Computed values

When WCo$_{7}$ [P$\bar{6}$m2] is calculated with r2SCAN meta-GGA, the mass per unit volume is 11.17 g cm⁻³, the decomposition energy (negative if stable) is 161 meV per atom, the atomisation energy per atom is 4.97 eV per atom and the N(E$_{F}$) is 0.96 per eV per atom.
We ran r2SCAN meta-GGA on Ce$_{5}$Ga$_{2}$Ge [I4/mcm] and found that its formation energy from the elements is -0.6 eV per atom.